With r²SCAN+rVV10, we obtain for C11H9Cl2N3O [P-1] an electron effective mass m* of 14.00 mₑ.

Calculations on VBiO3F [P2_1/c] with r²SCAN+U yield an electron effective mass m* of 6.10 mₑ.

Calculations on InMnCuSe3 [Cm] with r²SCAN+rVV10 yield an electron effective mass m* of 0.17 mₑ.

With r²SCAN, we obtain for CaPbC2O6 [R-3] an electron effective mass m* of 1.50 mₑ.